First-principles data

At the diffusion Monte Carlo on cohesion (with LDA's fixed nodes) level, BeB2C2 (Cc) shows a cohesive energy by diffusion Monte Carlo of 6.29 eV per atom.
According to r2SCAN+rVV10, La2Th3 (R-3m) has a density of 9.87 g/cm³, an energy above competing phases of 10 meV/atom, a cohesive energy of 5.49 eV/atom and a states at Fermi level of 1.32 per eV per atom.
At the r2SCAN level, Cs2NiAs2 (No. 63) shows a volume of 36.3 Å³/atom.
At the r2SCAN level, GeNbO4 (No. 109) shows a volume of 10.6 Å³/atom.
At the HSE06 level, Bi2NiO6 (No. 136) shows a computed band gap of 0.78 eV.
According to r2SCAN+rVV10, Pb5Po2S3 (No. 166) has an energy of formation of -0.46 eV/atom.
According to r2SCAN, Co2Pd6B (No. 225) has a volume of 13.9 Å³/atom.
According to r2SCAN, Tm3ScS6 (C2/m) has a shear modulus of 39 GPa and a Young's modulus of 96 GPa.